Calculated properties

cotunnite HfO2, bands: hse06, direction: fastest, kelvin: 300, field: 100, length: 50 by ensemble Monte Carlo (on r²SCAN's valleys corrected by HSE06) => peak electron drift velocity 1.49 10⁷ cm/s, field required for 90% of maximum electron velocity 650 kV/cm, threshold field Eth for peak electron velocity 930 kV/cm, percentage fall in electron velocity from its maximum on doubling the field 29 %, electron drift velocity vd at E = 100 kV/cm 0.54 10⁷ cm/s, electron ⟨E⟩ at 100 kV/cm 0.046 eV
ZnInAsSe in R3m, bands: hse06, direction: fastest, kelvin: 300, field: 100, length: 50 by ensemble Monte Carlo (on r²SCAN's valleys corrected by HSE06) => peak electron drift velocity 1.99 10⁷ cm/s, field required for 90% of maximum electron velocity 9.0 kV/cm, threshold field Eth for peak electron velocity 12 kV/cm, percentage fall in electron velocity from its maximum on doubling the field 30 %, average electron velocity over the first 50 nm at 100 kV/cm 4.59 10⁷ cm/s, Monte Carlo electron mobility along the field 2600 cm²/(V s)
chalcopyrite MgSnAs2 in I-42d, bands: hse06, direction: fastest, kelvin: 300, field: 100, length: 50 by ensemble Monte Carlo (on r²SCAN's valleys corrected by HSE06) => peak electron drift velocity 1.89 10⁷ cm/s, field required for 90% of maximum electron velocity 6.9 kV/cm, threshold field Eth for peak electron velocity 9.7 kV/cm, percentage fall in electron velocity from its maximum on doubling the field 35 %, electron drift velocity vd at E = 100 kV/cm 0.60 10⁷ cm/s, electron ⟨E⟩ at 100 kV/cm 0.639 eV
Zn2TeSe in R3m, bands: hse06, direction: fastest, kelvin: 300, field: 100, length: 50 by ensemble Monte Carlo (on r²SCAN's valleys corrected by HSE06) => peak electron drift velocity 1.56 10⁷ cm/s, field required for 90% of maximum electron velocity 19 kV/cm, threshold field Eth for peak electron velocity 25 kV/cm, percentage fall in electron velocity from its maximum on doubling the field 29 %, electron drift velocity vd at E = 100 kV/cm 0.76 10⁷ cm/s, electron ⟨E⟩ at 100 kV/cm 1.107 eV